DFT results

The band of the skeletal bend at N bonded to two C, Hf and Ru (the lower in wavenumber of 2 such; one mode per cell) at the reacting site after the step Hf(NMe2)4 → Hf(NMe2)3* + NMe2* on Ru(0001) with no preadsorbed species (cell covering 1.0 square nanometres) was studied in rev-vdW-DF2 (remark: not checked against measurements; the product may have lower forms), where its out-of-plane IR intensity per cell equals 0.6 km/mol.
The band of the Si-O stretch of OH bonded to Si (mixed with the motion of the slab's own bonds; the higher in wavenumber of 2 such; one mode per cell) at the reacting site before the step O-HfCl3* + O → O-HfOCl2* + Cl (earlier: HfCl4 binds at O-H and loses Cl as HCl) on hydroxylated α-cristobalite SiO2(101) (single silanols, 4.9 OH/nm²) (cell covering 1.6 square nanometres) was studied in DFT-PBEsol (remark: not checked against measurements; rough, from few k-points), where its in-plane IR intensity per cell (x + y) equals 110 km/mol.
The band of the Si-Cl stretch of Cl bonded to Si (one mode per cell) at the reacting site before the step Cl* + H* → HCl(g) (with both atoms from the first of two neighbouring top atoms that aren't dimerised (SiH-Cl and SiH-H); each site atom also has an outer H) on otherwise H-covered Si(001)-2×1 (2.4 nm² cell) was studied in DFT-PBEsol (remark: not checked against measurements; rough, from few k-points), where its in-plane IR intensity per cell (x + y) equals 8.0 km/mol.
The band of the C-H stretch of CH bonded to two C and Mo (one mode per cell) at the reacting site before the step C5H5* → C5H4* + H* (earlier: Cp is adsorbed alone) on Mo(110) with no preadsorbed species (cell covering 1.1 square nanometres) was studied in r²SCAN+rVV10 (remark: not checked against measurements), where its out-of-plane IR intensity per cell equals 0.0 km/mol.
The band of the antisymmetric Si-O stretch of O bonded to Ga and Si (mixed with the Ga-O stretch of O bonded to Ga and Si; one mode per cell) at the reacting site after the step O-H* + O-SiH2(NEt2)* → (O)2SiH2* + HNEt2 (earlier: SiH2(NEt2)2 binds at O-H and loses NEt2 as HNEt2) on a-InGaZnO4 with 6.9 surface OH sites per nm² (cell covering 1.2 square nanometres) was studied in DFT-PBEsol (remark: not checked against measurements; one small patch, and a learned potential made the glass; the product may have lower forms), where its out-of-plane IR intensity per cell equals 3.6 km/mol.
The band of the C-C stretch of CH3 bonded to C (2 modes per cell) at the reacting site after the step O-H* + AlEt3 → O-AlEt2* + C2H6 on hydroxyl-terminated monoclinic HfO2(-111) with 2.3 terminal and 2.3 bridged OH per nm² (cell covering 1.3 square nanometres) was studied in DFT-PBEsol (remark: not checked against measurements; the product may have lower forms), where its out-of-plane IR intensity per cell equals 1.1 km/mol.
Within DFT-PBEsol, the band of the rock of NH2 bonded to Si (the lower in wavenumber of 2 such; one mode per cell) at the reacting site after the step N-MoF5* + NH3 → N-MoF4(NH2)* + HF (earlier: MoF6 binds at N-H and loses F as HF; one surface proton had also moved) on β-Si3N4(0001) with NH2 and NH coverages of 6.0 and 6.0 nm⁻² (cell covering 1.5 square nanometres) (remark: not checked against measurements; the product may have lower forms; rough, from few k-points) is found to have an in-plane IR intensity per cell (x + y) of 400 km/mol.
Within rev-vdW-DF2, the band of the scissor of SiH2 bonded to three Ir (one mode per cell) at the reacting site before the step SiH3* → SiH2* + H* (earlier: SiH4 dissociates at its bond to H) on Ir(111) with no preadsorbed species (cell covering 1.0 square nanometres) (remark: not checked against measurements; one H had left the Si atom beforehand, which the equation doesn't show) is found to have an out-of-plane IR intensity per cell of 48 km/mol.